DFT results

When Ni substituting for Si at the (101) twin boundary in MnP-type NiSi (one antisite atom per 1.01 nm²) is calculated with r2SCAN meta-GGA (remark: not checked against measurements; the fracture surfaces are metastable), the Rice-Wang change in work of separation per antisite atom, with the antisite atom at its most stable site on either fracture surface (negative = embrittling) is -0.56 eV, the change in W_sep per unit area, antisite at its most stable site on whichever fracture surface it prefers is -0.09 J m⁻² and the E_seg,FS (antisite, bulk NiSi substitutional site to most stable site on either fracture surface, negative if bound) is -0.84 eV.
We ran DFT (PBEsol) on tungsten on Si sites in the tetragonal WSi2(110) / Ti-terminated TiN(111) coincidence interface (one antisite in an interface area of 0.71 nm², surface-cell ratio 4:9, relative rotation 0.2°, mismatch accommodated in TiN (1.2%, 0.4%)) (remark: the same calculation in r2SCAN missed its lab check; an idealized interface, with no sites tried inside the TiN; the conductor would break within itself first) and found that its Rice–Wang strengthening energy per antisite atom on the TiN fracture surface (positive if strengthening, negative if embrittling) is 3.03 eV.
When Si substituting for Mo at the coincidence interface of tetragonal MoSi2(110) with bcc Ta(110) (one antisite atom per 1.06 nm², matched at 3:7 surface cells, rotated by 24.7°, Ta strained by 1.4% and -3.1%) is calculated with DFT (PBEsol) (remark: the same calculation in r2SCAN missed its lab check; an idealized interface, with no sites tried inside the Ta; the conductor would break within itself first), the per-antisite change in W_sep, Rice–Wang, antisite on the Ta fracture surface (embrittling if negative) is -1.43 eV.
When Co substituting for Si at the B20 CoSi(001)/Ti-terminated TiN(111) coincidence interface (one antisite in an interface area of 1.15 nm², surface-cell ratio 6:15, relative rotation 0°, mismatch accommodated in TiN (1.5%, -2.4%)) is calculated with RPBE (remark: the same calculation in r2SCAN missed its lab check; an idealized interface, with no sites tried inside the TiN; the interface was relaxed in a higher electronic state; the conductor would break within itself first), the Rice–Wang strengthening energy per antisite atom on the TiN fracture surface (positive if strengthening, negative if embrittling) is 1.65 eV.
We ran DFT (PBEsol) on Si substituting for Co at the coincidence interface of B20 CoSi(001) with bcc Ta(110) (1.15 nm² per antisite atom, 6:15 coincidence of surface unit cells, 1° in-plane rotation, strain in Ta of 2.7% and -3.2%) (remark: the same calculation in r2SCAN missed its lab check; an idealized interface, with no sites tried inside the Ta; the interface was relaxed in a higher electronic state; the conductor would break within itself first) and found that its Rice–Wang strengthening energy per antisite atom on the CoSi fracture surface (positive if strengthening, negative if embrittling) is -0.39 eV.
When the Co_Si substitutional defect at the coincidence-site-lattice interface of Si-terminated CoSi2(111) with β-phase Si3N4(0001) (one antisite in an interface area of 0.49 nm², surface-cell ratio 4:1, relative rotation 0°, mismatch accommodated in Si3N4 (-1.2%, -1.2%)) is calculated with DFT (PBEsol) (remark: the same calculation in r2SCAN missed its lab check; an idealized interface, with no sites tried inside the Si3N4; the fracture surfaces are metastable), the Rice–Wang strengthening energy per antisite atom on the CoSi2 fracture surface (positive if strengthening, negative if embrittling) is -0.77 eV.